Compound & Symmetry & Theory & Remark & ΔH$_f$ [eV/atom] \\
\hline
palladium monogermanide (PdGe) & #129 & BLYP & - & -0.26 \\
Ca$_3$Cd$_2$P$_4$ & #12 & DFT-r2SCAN & - & -0.92 \\
CuAu$_4$Sn & #12 & DFT-r2SCAN & - & -0.01 \\
Sc$_2$ZrTe$_4$ & #65 & DFT-HSE06 & - & -1.27 \\
Rb$_4$TlBr$_5$ & #79 & DFT-r2SCAN & - & -1.88 \\
Sc$_4$Sb$_2$AsTe & #65 & DFT (LDA) & doubtful: it includes the strain energy of another functional's geometry & -1.21 \\
CdZnTe2 & R3m & DFT-r2SCAN & - & -0.54 \\
AuNiSb$_2$ & #164 & r²SCAN+rVV10 & - & -0.14 \\
PrAuPb & #186 & optPBE-vdW & - & -0.70 \\
CuAg & #59 & DFT (LDA) & - & 0.15 \\
KScPo$_2$ & #194 & DFT-r2SCAN & - & -1.22 \\
Hf$_2$SnSe$_4$Te$_2$ & #156 & rVV10 & - & -0.80 \\
Cu$_2$SnCl$_6$ & #146 & r²SCAN+D3(BJ)-ATM+SOC & - & -0.93 \\
AuTe2S & Cm & DFT-PBEsol & - & 0.01 \\
BeCdZn$_2$O$_4$ & #160 & DFT-PBEsol & - & -1.52 \\
AgInSb & #69 & DFT-HSE06 & doubtful: it includes the strain energy of another functional's geometry & 0.08 \\
Ag$_4$Pd$_2$GaAl & #187 & DFT-PBEsol & - & -0.21 \\
Ti$_2$ReB$_2$ & #127 & PET-MAD-S 1.6 (machine-learned potential) & - & -0.93 \\
TaRu$_3$Co$_2$ & #187 & DFT-PBEsol & - & 0.17 \\
InB$_5$Sb$_6$ & #156 & r²SCAN+SOC & - & 0.35 \\
PtRhIn$_2$ & #123 & DFT-HSE06 & - & -0.61 \\
Cu$_2$In$_4$BiSbTe$_4$ & #21 & DFT (LDA) & - & -0.16 \\
Ta$_8$Ir & #139 & SevenNet-l3i5 (machine-learned potential) & - & -0.17 \\
ZnInGe & #129 & PET-OMAD-S (machine-learned potential) & - & 0.12 \\
Cs$_2$Mg$_3$SiAs$_4$ & #21 & DFT-PBEsol & - & -0.57 \\
CdCu3O4 & R3m & DFT-PBEsol & - & -0.53 \\
MnCoNi$_{10}$ & #12 & SOGGA & - & -0.03 \\
ordered Ge$_{0.6875}$Sn$_{0.3125}$ & #156 & BLYP & doubtful: it includes the strain energy of another functional's geometry & 0.15 \\
NiTeSe & #31 & DFT-PBEsol & - & -0.25 \\
CoNi2Cu & R-3m & DFT-PBEsol & - & 0.02 \\
Cu$_5$In & #187 & DFT-r2SCAN & - & 0.22 \\
LaSc$_3$O$_6$ & #146 & r²SCAN+rVV10 & - & -3.85 \\